Calculated properties

With r2SCAN+rVV10, we obtain for BiIn2GaS6 [C2/c] a formation enthalpy of -0.6 eV/atom. With r2SCAN+rVV10, we obtain for Ba2ZnUTe5 [Cmc21] a formation enthalpy of -1.4 eV/atom. With r2SCAN, we obtain for La2HgGe2 [P4/mbm] a formation enthalpy of -0.8 eV/atom. With r2SCAN, we obtain for Ta$_5$Sn$_2$Si [I4/mcm, No. 140] a formation enthalpy of -0.2 eV/atom. Calculations on La$_2$Rh$_2$PtSi$_3$ [Amm2, No. 38] with r2SCAN yield a formation enthalpy of -1.2 eV/atom. With r2SCAN, we obtain for Y2MgPd2 [P4/mbm] a formation enthalpy of -0.8 eV/atom. With r2SCAN+rVV10, we obtain for KNaHfCl$_6$ [P$\bar{3}$1c, No. 163] a formation enthalpy of -2.2 eV/atom. Calculations on C$_{32}$H$_{26}$CoF$_6$N$_4$O$_6$ [P$\bar{1}$, No. 2] with r2SCAN+rVV10 yield a formation enthalpy of -0.4 eV/atom. Calculations on MgPt$_{12}$In$_3$ [P4/mmm, No. 123] with r2SCAN yield a formation enthalpy of -0.5 eV/atom. Calculations on Zr$_2$FeIr$_3$ [R$\bar{3}$m, No. 166] with r2SCAN yield a formation enthalpy of -0.7 eV/atom. With r2SCAN, we obtain for Li$_2$TaNbRu$_2$Ge$_2$ [P$\bar{4}$m2, No. 115] a formation enthalpy of -0.5 eV/atom. Calculations on Sr$_2$Pd$_4$AlSn$_3$ [P$\bar{4}$m2, No. 115] with r2SCAN yield a formation enthalpy of -0.7 eV/atom.